{"compound": "adsorbate-free Co(0001)", "system": "surface Co atom (bonded to H and 9 Co, and to Si of the adsorbate; 0.1 Å above the adsorbate-free surface's top heavy atom; one of 3 alike) beside reacted SiH4 (split into SiH3 (on Co) and H (on Co)), surface coverage 1.19 nm⁻²", "method": "r2SCAN ΔSCF on r2SCAN+rVV10 geometries", "remark": "its lab check passed, but had no case like this; its calibration, in a metal, may not carry over; other products may be lower; about the mean of a spin-split line", "Co 2p3/2 core-level binding energy relative to E_F (calibrated against one experimental peak) [eV]": 778.46}
{"compound": "bare CoSi2(111), ending in a Si-Co-Si trilayer", "system": "surface Co atom (bonded to H and 7 Si; 0.6 Å below the adsorbate-free surface's top heavy atom) beside reacted SiH2(NHtBu)2 (split into C8H21N2Si (on Co and Si) and H (on Co and Si)), coverage 0.91 per nm²", "method": "PBEsol ΔSCF on r2SCAN+rVV10 geometries", "remark": "its lab check passed, but had no case like this; its calibration, in a metal, may not carry over; other products may be lower", "Co 2p3/2 core-level binding energy relative to E_F (calibrated against one experimental peak) [eV]": 778.54}